First-principles data

Mg3HfTi2N6 (C2/m); DSH; calculated largest E_g near the Fermi energy 1.765 eV; calculated ε(lowest unoccupied) − ε(highest occupied) 1.765 eV